Calculated properties

- a-InGaZnO₄ (low density, 4.75 g/cc), O atom (bonded to 2 Ga and 1 Zn; 3.78 Å from the defect) at an O vacancy (charge 0; the missing O was bonded to 1 In, 1 Ga and 1 Zn; nearest metals Ga at 1.5 Å, In at 1.9 Å, Zn at 2.2 Å, Ga at 3.3 Å and Ga at 3.4 Å): DFT (r2SCAN) (remark: such values missed their lab check; a learned potential made the glass) ¹⁷O quadrupolar coupling constant C_Q 4.28 MHz, EFG asymmetry parameter η 0.63